DFT results

reaction Mo((CH3)3CN)2(N(CH3)2)2(g) + 2/3 (CH3)2NNH2(g) → Mo(s) + 8/3 CH3C(CH3)NH(g) + 5/3 HN(CH3)2(g) + CH3NCH2(g)
functional: ωB97M(2) with measured sublimation enthalpies
remark: the same calculation in ωB97M-V missed its lab check
ΔH$_{rxn}$(298 K): 1.09 eV

the reaction Rh(CH2CHCH2)(CO)2(g) + 3/2 HCOOH(g) → Rh(s) + 3/2 CO2(g) + 3/2 C2H2(g) + 2 CO(g) + 5/2 H2(g)
functional: CCSD(T) with measured sublimation enthalpies
ΔH$_{rxn}$(298 K): 3.13 eV

MoBr$_{4}$(g) + 8 SiH$_{3}$Cl(g) → MoSi$_{2}$(s) + 2 SiBr$_{2}$(g) + 4 SiCl$_{2}$(g) + 12 H$_{2}$(g)
functional: ωB97M-V with measured sublimation enthalpies and rev-vdW-DF2's formation energy of the solid
remark: this method missed its lab check
ΔH$_{rxn}$(298 K): 3.30 eV

reaction Ru(C6H6)(chd)(g) + 6 N2H4(g) → Ru(s) + 12 HCN(g) + 13 H2(g), chd: 1,3-cyclohexadiene
functional: ωB97M-V with measured sublimation enthalpies
remark: this method missed its lab check
ΔH$_{rxn}$(298 K): 8.99 eV

reaction 5 MoF6(g) + 13 SiH3CH3(g) → Mo5Si3(s) + 10 SiF3CH3(g) + 39/2 H2(g) + 3 CH3(g)
functional: ωB97M(2) with measured sublimation enthalpies and rev-vdW-DF2's formation energy of the solid
remark: the same calculation in ωB97M-V missed its lab check
ΔH$_{rxn}$(298 K): -40.69 eV

the reaction Nb(N(CH3)2)5(g) + 2 SiH4(g) → NbSi2(s) + 5 CH3NCH2(g) + 13/2 H2(g)
functional: ωB97M(2) with measured sublimation enthalpies and rev-vdW-DF2's formation energy of the solid
remark: the same calculation in ωB97M-V missed its lab check
ΔH$_{rxn}$(298 K): 3.55 eV

reaction Ni(iPr-dad)2(g) + 2 SiH2I2(g) → NiSi2(s) + 2 CH3C(CH2)NH2(g) + 2 CH2CNH(g) + 3 C2H4(g) + 4 HI(g), iPr-dad: 1,4-diisopropyl-1,4-diazabutadiene
functional: ωB97M(2) with measured sublimation enthalpies and rev-vdW-DF2's formation energy of the solid
remark: the same calculation in ωB97M-V missed its lab check
ΔH$_{rxn}$(298 K): 7.20 eV

the reaction Ir(CH2CHCHCH2)Cp(g) + 1/2 H2(g) → Ir(s) + CpH(g) + CH2CHCHCH2(g)
functional: ωB97M-V with measured sublimation enthalpies
remark: this method missed its lab check
ΔH$_{rxn}$(298 K): -0.26 eV

net deposition reaction Rh(CH$_{2}$CHCH$_{2}$)$_{3}$ (g) + 3 AlH(CH$_{3}$)$_{2}$ (g) -> RhAl (s) + 2 Al(CH$_{3}$)$_{3}$ (g) + 3 CH$_{3}$CHCH$_{2}$ (g)
functional: ωB97M-V with measured sublimation enthalpies and rev-vdW-DF2's formation energy of the solid
remark: this method missed its lab check
ΔH$_{rxn}$(298 K): -5.90 eV

the reaction Co(iPr-dad)2(g) + 1/2 Si2H6(g) → CoSi(s) + 2 CH3CH(CH3)NCCHNC(CH3)CH3(g) + 7/2 H2(g), iPr-dad: 1,4-diisopropyl-1,4-diazabutadiene
functional: ωB97M(2) with measured sublimation enthalpies and rev-vdW-DF2's formation energy of the solid
remark: the same calculation in ωB97M-V missed its lab check
ΔH$_{rxn}$(298 K): 2.39 eV

reaction TiCpCl3(g) + 10 SiHCl3(g) → TiSi2(s) + 7 SiCl4(g) + SiCl2(g) + 5/2 C2H4(g) + H2(g) + 3 HCl(g)
functional: CCSD(T) with measured sublimation enthalpies and rev-vdW-DF2's formation energy of the solid
ΔH$_{rxn}$(298 K): 4.20 eV

the reaction W(CH3)6(g) + 2 SiH3CH3(g) → WSi2(s) + C2H6(g) + 6 CH4(g)
functional: ωB97M-V with measured sublimation enthalpies and rev-vdW-DF2's formation energy of the solid
remark: this method missed its lab check
ΔH$_{rxn}$(298 K): -8.54 eV

reaction 3 Mo(C6H6)2(g) + SiH3N(CH3)2(g) → Mo3Si(s) + 6 C6H6(g) + CH3NCH2(g) + 2 H2(g)
functional: CCSD(T) with measured sublimation enthalpies and rev-vdW-DF2's formation energy of the solid
ΔH$_{rxn}$(298 K): -5.08 eV

reaction ScCp2Cl(g) + 11/2 [AlH(CH3)2]2(g) → Al3Sc(s) + 2 AlCp(g) + 5 Al(CH3)3(g) + AlCl(g) + 2 H2(g) + 7 CH4(g)
functional: ωB97M(2) with measured sublimation enthalpies and rev-vdW-DF2's formation energy of the solid
remark: the same calculation in ωB97M-V missed its lab check
ΔH$_{rxn}$(298 K): 3.62 eV

reaction Ru(CO)4(g) + 2 [Al(CH3)2Cl]2(g) → RuAl2(s) + 2 Al(CH3)Cl2(g) + 4 CO(g) + 6 CH3(g)
functional: ωB97M(2) with measured sublimation enthalpies and rev-vdW-DF2's formation energy of the solid
remark: the same calculation in ωB97M-V missed its lab check
ΔH$_{rxn}$(298 K): 12.39 eV

reaction Ta((CH3)3CN)(N(CH3)2)3(g) + 6 Al(C2H5)3(g) → Al3Ta(s) + 3 Al(N(CH3)2)(C2H5)2(g) + (CH3)3CNH2(g) + 12 C2H4(g) + 5 H2(g)
functional: ωB97M(2) with measured sublimation enthalpies and rev-vdW-DF2's formation energy of the solid
remark: the same calculation in ωB97M-V missed its lab check
ΔH$_{rxn}$(298 K): 8.45 eV

the reaction Ru(C6H6)(chd)(g) + 1/2 Si2H6(g) → RuSi(s) + 2 C6H6(g) + 5/2 H2(g), chd: 1,3-cyclohexadiene
functional: ωB97M(2) with measured sublimation enthalpies and rev-vdW-DF2's formation energy of the solid
remark: the same calculation in ωB97M-V missed its lab check
ΔH$_{rxn}$(298 K): -1.96 eV

reaction 7 Al(CH3CH(CH2)CH3)3(g) + TiBr4(g) → Al3Ti(s) + 4 Al(CH3CH(CH2)CH3)2Br(g) + 13 CH3C(CH2)CH3(g) + 13/2 H2(g)
functional: CCSD(T) with measured sublimation enthalpies and rev-vdW-DF2's formation energy of the solid
ΔH$_{rxn}$(298 K): 6.02 eV

reaction Pt(CH3)3Cp(g) + SiH2I2(g) → PtSi(s) + CpH(g) + 3/2 C2H4(g) + H2(g) + 2 HI(g)
functional: ωB97M-V with measured sublimation enthalpies and rev-vdW-DF2's formation energy of the solid
remark: this method missed its lab check
ΔH$_{rxn}$(298 K): -0.71 eV

reaction Ni(Me-amd)2(g) + 2 Al(CH3)3(g) → Ni(s) + 2 Al(Me-amd)(CH3)2(g) + 1/3 C2H2(g) + 4/3 CH4(g), Me-amd: N,N'-dimethylacetamidinate
functional: ωB97M(2) with measured sublimation enthalpies
remark: the same calculation in ωB97M-V missed its lab check
ΔH$_{rxn}$(298 K): -3.20 eV

the reaction Cu(hfac)(vtms)(g) + 3 Al(CH3)3(g) → CuAl2(s) + Al(hfac)(CH3)2(g) + vtms(g) + 7/3 CH3CCH(g) + 35/6 H2(g), hfac: hexafluoroacetylacetonate, vtms: vinyltrimethylsilane, SiC5H12
functional: ωB97M(2) with measured sublimation enthalpies and rev-vdW-DF2's formation energy of the solid
remark: the same calculation in ωB97M-V missed its lab check
ΔH$_{rxn}$(298 K): 4.06 eV

reaction TaBr$_{5}$(g) + 9/4 Si$_{2}$H$_{6}$(g) → TaSi$_{2}$(s) + 5/2 SiBr$_{2}$(g) + 27/4 H$_{2}$(g), per TaBr$_{5}$ consumed
functional: CCSD(T) with measured sublimation enthalpies and rev-vdW-DF2's formation energy of the solid
ΔH$_{rxn}$(298 K): 1.12 eV

reaction TiBr4(g) + 7/2 [AlH(CH3)2]2(g) → TiAl2(s) + 4 Al(CH3)2Br(g) + AlH2(CH3)(g) + 5 CH4(g)
functional: CCSD(T) with measured sublimation enthalpies and rev-vdW-DF2's formation energy of the solid
ΔH$_{rxn}$(298 K): -1.67 eV

reaction Co(acac)3(g) + 2 SiH4(g) → CoSi2(s) + 6 C2H4(g) + 3 CO2(g) + 5/2 H2(g), acac: acetylacetonate
functional: ωB97M-V with measured sublimation enthalpies and rev-vdW-DF2's formation energy of the solid
remark: this method missed its lab check
ΔH$_{rxn}$(298 K): 1.32 eV

reaction W((CH3)3CN)2(N(CH3)2)2(g) + H2(g) → W(s) + 2 CH3C(CH2)CH3(g) + 2 CH3NCH2(g) + 2 NH3(g)
functional: ωB97M(2) with measured sublimation enthalpies
remark: the same calculation in ωB97M-V missed its lab check
ΔH$_{rxn}$(298 K): 2.78 eV

reaction 3 RhCl(PF3)2(g) + 11 SiH2I2(g) → Rh3Si4(s) + 11/2 SiI4(g) + 6 PF3(g) + 3/2 SiCl2(g) + 11 H2(g)
functional: ωB97M(2) with measured sublimation enthalpies and rev-vdW-DF2's formation energy of the solid
remark: the same calculation in ωB97M-V missed its lab check
ΔH$_{rxn}$(298 K): -6.19 eV